Computed values

Compound, Symmetry, Case, Functional, Remark, Result, measured
rock-salt rubidium bromide, Fm3̄m, -, GW (G₀W₀@PBE), -, calculated Eg (direct) 6.756 eV, band gap = 7.2 eV (NaCl structure)
ZrVSe4, Pc, -, GGA-PBEsol, -, "lattice constant a 6.239 angstrom; lattice parameter b 6.321 angstrom; length of lattice vector c 6.541 angstrom; volumetric mass density 5.978 g cm⁻³; average distance from each atom to its closest neighbor 2.521 angstrom; ∠(a, c) of the conventional cell 99.41 degrees", -
WMoCo₆, P6̄m2, "+1% biaxial strain in the (0001) plane, other dimensions held", RPBE, -, magnetic moment per atom 0.20 μ_B/atom, -
Zr₃GeO₈, I4̄2m, -1.6% biaxial strain in the (001) plane, HSE06@PBE, -, calculated Eg 6.15 eV, -
Pb₄TeSe₃, Pm3̄m, -1.2% uniaxial strain along [111], GFN1-xTB (tight binding), without LO-TO splitting, highest Γ-point phonon frequency 113 1/cm, -
cesium bromide (CsBr), P6₃/mmc, -, GGA-PBEsol, -, K0 10 GPa, CsBr (Pm-3m): bulk modulus = 15.92 GPa
lead telluride (PbTe), -, two-dimensional crystal, GGA-PBEsol, without LO-TO splitting, highest Γ-point phonon frequency 133 1/cm, -
Al₃P₂As, P3m1, -, GGA-PBEsol, -, c13 43.67 GPa; c33 157.6 GPa; c44 38.37 GPa, -